First-principles data

When SeF6 in R-3 is calculated with r2SCAN+rVV10, the bulk modulus K is 13 GPa. We ran r²SCAN on beta-V3S and found that its bulk modulus K is 215 GPa.